First-principles data

1. Ca3Ce2ThP6 [C2/m]: r2SCAN+rVV10 VB1–VB2 splitting 0.00 eV
2. actinium iodide [P63/m]: r2SCAN+rVV10 VB1–VB2 splitting 0.00 eV
3. C6H16B10 [P-1]: r2SCAN+rVV10 VB1–VB2 splitting 0.10 eV
4. Lu2ZrO5 [Cmcm]: r2SCAN VB1–VB2 splitting 0.20 eV
5. Cs4ZrO4 [P21/c]: r2SCAN+rVV10 VB1–VB2 splitting 0.00 eV
6. CsYGeI6 [P312]: r2SCAN+rVV10 VB1–VB2 splitting 0.41 eV
7. KThSb2Se6 [P21/c]: r2SCAN+rVV10 VB1–VB2 splitting 0.00 eV
8. dicalcium hexaborate [P21/c]: r2SCAN VB1–VB2 splitting 0.00 eV